Calculated properties

LAK on r2SCAN geometries gives an O atom (bonded to 3 Ga; 3.14 Å from the defect) at interstitial H (charge +1; as a hydroxyl; nearest metals Ga at 2.3 Å, Ga at 2.5 Å, Ga at 2.6 Å, Ga at 2.7 Å and Ga at 2.9 Å) in amorphous In-Ga-O with In:Ga = 1:5 (remark: such values missed their lab check; a learned potential made the glass) a nuclear quadrupole coupling constant C_Q of ¹⁷O of 4.68 MHz.
harmonic transition-state theory on rev-vdW-DF2 predicts that HfN(100), Hf/N-terminated: cyclo[CH2CH2CH2CH2CH]* → cyclo[CH2CH2CH2CHCH]* + H* (remark: this method missed its lab check on barriers) has a lg(k_fwd/s⁻¹) at 200 °C of 3.7, a lg(k_fwd/s⁻¹) at 300 °C of 5.4, a lg(k_fwd/s⁻¹) at 400 °C of 6.5 and a log10 of the backward rate constant in site⁻¹ s⁻¹ at 300 °C and unit coverages of 5.9.
r2SCAN with semicore states predicts that an O atom (bonded to 2 In and 1 Ga at 1.82 to 2.15 Å) in amorphous In-Ga-O with In:Ga = 3:1 (defect-free quenched configuration #6) (remark: such values missed their lab check; a learned potential made the glass) has a nuclear quadrupole coupling constant C_Q of ¹⁷O of 5.48 MHz.
DFT (r2SCAN) gives the silicon-yttrium pair (Si_La–Y_La) in A-type lanthanum oxide (ground-state structure at each charge state q) (remark: not checked against measurements) a trace of the relaxation volume tensor for q = +1, E_F at the VBM of -7.7 Å3, a V_rel (q = +1, E_F = CBM) of -7.4 Å3, a dE_f/dε_∥ ((001) biaxial strain, tension positive, charge state +1, E_F = E_VBM) of 398 meV/% and a first derivative of the defect formation energy with respect to tensile strain, [100] uniaxial stress, q = +1, Fermi level pinned at the top of the valence band of 76 meV/%.
transition-state theory on HSE06-D3(BJ)//r2SCAN+rVV10 gives the etch step (*N)2(*NH)Si(NH2) + HCl(g) → (*N)2(*NH)SiCl + NH3(g) (HCl replacing NH2) on amorphous Si3N4 functionalized with NH2 (4.3/nm²) and NH (4.3/nm²) (four-coordinate Si site, Si-N = 1.71/1.71/1.81/1.85 Å in the initial state, 1.71 Å bond dissociates, 1.16 nm² periodic cell) (remark: r2SCAN+rVV10 missed its lab check on barriers; a higher saddle may lie on the way; its edge-sharing tetrahedra may be unusually reactive; one patch of a glass that a learned potential made; one site of one small amorphous model; the saddle covers only a later part of the step; the surface is metastable, as it has a lower form) a base-10 logarithm of the reaction rate in s⁻¹ per unoccupied site, starting from the gaseous reactant at 1 Torr and 600 °C of -1.3.
HSE06 on r2SCAN geometries predicts that an O atom (bonded to 3 In and 1 Ga; 3.18 Å from the defect) at an O vacancy (charge +2; the missing O was bonded to 4 In; nearest metals In at 2.2 Å, In at 2.4 Å, In at 2.6 Å, In at 2.7 Å and In at 3.5 Å) in amorphous In-Ga oxide (In:Ga = 2:1) (remark: such values missed their lab check; a learned potential made the glass) has a nuclear quadrupole coupling constant C_Q of ¹⁷O of -2.59 MHz.
rev-vdW-DF2 gives dissociation of adsorbed cyclo[C(CHCH2)CHCHCHCH] into cyclo[C(CHCH)CHCHCHCH]* and H* on Rh(100) (remark: this method missed its lab check) an activation energy (E_a) relative to the adsorbed reactant state of 0.51 eV.
hybrid DFT (HSE06) predicts that substitutional yttrium on the tin site (Y_Sn) in rutile tin dioxide (charge +1, spin 1, about C2v symmetry, nucleus: Sn with 6 O at 2.06 to 2.07 Å, 3.7 Å from the atom with the most spin, mean of 2 alike) has a spin-up minus spin-down electron count in the atom's Voronoi cell of 0.000 electrons.